DFT results

## Mo₄WFe₅Sr₁₀O₃₀ (space group P-1)
r2SCAN+U results
volume: 12.4 Å³/atom